Simulation summary

Zn2CaP2 in P-3m1, (10-11) facet, 12.3 Å film by vdW-DF2 => surface energy σ 0.91 J m-2
ordered Ga0.5Al0.5As in P3m1 by DFT-HSE06 => calculated width of the largest electronic gap close to EF 1.708 eV, calculated energy gap between occupied and unoccupied states 1.708 eV
Hf2Ge in I4/mcm, Be substituting for Ge, 25% Be by DFT-r2SCAN => length of lattice vector a 6.568 Å, c-axis lattice parameter 5.245 Å, average distance from the impurity site to the 10 nearest atoms 2.739 Å, change in cell volume per atom -1.788 %
AlAgAuY in F-43m, (110) facet, 9.5 Å film by DFT-r2SCAN => average nearest-neighbor distance ⟨dNN⟩ 2.726 Å, slab thickness d between the centres of the outermost atoms 8.813 Å, shortest nearest-neighbor distance 2.614 Å
TaMnPt2 in I4/mmm, (100) surface, 3.9 Å film by PBEsol+DMFT => largest long-lived d-shell local moment in the paramagnetic state 3.955 Bohr magnetons, largest instantaneous d-shell moment m_inst 4.037 Bohr magnetons
ordered Hf0.125Zr1.875S in P3m1 by HISS => average DOS within approximately ±0.4 eV of the Fermi level 0.322 states/eV per atom
Ba2Pt4Ga3Sb in C222, Zn substituting for Pt (site 1 of 3), 1 in 12 by DFT-PBEsol => substitutional energy 1.04 eV
CrAg2O2 in P-3m1 by DFT-HSE06 => average DOS within approximately ±0.4 eV of the Fermi level 0.203 states/eV per atom, degree of spin polarisation around EF 73.79 %, largest atomic spin magnetic moment 2.541 Bohr magnetons
AuO in I41/a, (110) surface, 7.2 Å film by DFT-PBEsol => workfunction 6.13 eV
Sn3InAu4Sr2 in P-4m2, substitutional Mg on the In site (MgIn), 1 in 4 by DFT-r2SCAN => average DOS within approximately ±0.4 eV of the Fermi level 0.371 states/eV per atom
delafossite InCuO2, substitutional Br on the O site (BrO), 1 in 14 by rev-vdW-DF2 (remark: doubtful: it includes the strain energy of another functional's geometry) => substitutional energy 3.47 eV
Zr3NbC2N2 in R-3m, (11-20) surface, 6.4 Å film by r2SCAN+SOC => workfunction 3.22 eV
NbTaVC3 in P3m1 by BEEF-vdW => average DOS within approximately ±0.4 eV of the Fermi level 0.437 states/eV per atom
CrGe2F6 in P-1, 2D sheet, 1 layer by rVV10 => largest atomic spin magnetic moment 3.264 Bohr magnetons
Cu7Ag3 in P4mm, (110) facet, 3.9 Å film by DFT-r2SCAN (remark: doubtful) => average DOS within approximately ±0.2 eV of the Fermi level 0.264 states/eV per atom
Cu2Ni9Nb in P4/mmm, substitutional vanadium on the Nb site, 1 in 4 by DFT-PBEsol => average DOS within approximately ±0.4 eV of the Fermi level 1.185 states/eV per atom, degree of spin polarisation around EF -34.44 %, total spin magnetic moment of the cell 11.09 Bohr magnetons, largest atomic spin magnetic moment 0.560 Bohr magnetons